Calculated properties

- monoclinic C₁₃H₈ClCuN₅O (space group No. 11): r2SCAN+rVV10 net magnetic moment 0.0 μB/atom
- orthorhombic WTl₃Br₈ (space group No. 36): r2SCAN+U+rVV10 net magnetic moment 0.1 μB/atom
- orthorhombic CoZr₃Ge₂ (space group No. 62): r²SCAN net magnetic moment 0.0 μB/atom
- monoclinic Al₃Ni₆V (space group No. 11): r²SCAN net magnetic moment 0.0 μB/atom
- Ra2ScOsO6 (space group Fm-3m): r²SCAN net magnetic moment 0.0 μB/atom
- orthorhombic Al₃Cu₂FeZrHf₂ (space group No. 38): r²SCAN net magnetic moment 0.0 μB/atom
- monoclinic WTl₂F₇ (space group No. 9): r2SCAN+U net magnetic moment 0.1 μB/atom
- monoclinic Zn₂Au₆Mn (space group No. 12): r²SCAN net magnetic moment 0.0 μB/atom
- Tl5Ti2Cl12 (space group C2): r2SCAN+U+rVV10 net magnetic moment 0.0 μB/atom
- monoclinic Ce₃CCl₅ (space group No. 15): r2SCAN+U net magnetic moment 0.3 μB/atom
- rhombohedral Np₃YNa₄Se₈ (space group No. 166): r2SCAN+rVV10 net magnetic moment 0.8 μB/atom
- cubic IrKCl₆ (space group No. 216): r2SCAN+rVV10 net magnetic moment 0.2 μB/atom
- rhombohedral AgCe₃Li₄Se₈ (space group No. 166): r²SCAN net magnetic moment 0.1 μB/atom
- triclinic MnCu₂PbCl₈ (space group No. 2): r2SCAN+U+rVV10 net magnetic moment 0.2 μB/atom
- NaBa3NpO6 (space group R-3c): r2SCAN+U net magnetic moment 0.2 μB/atom
- tetragonal CuNi₄Cr (space group No. 123): r²SCAN net magnetic moment 0.3 μB/atom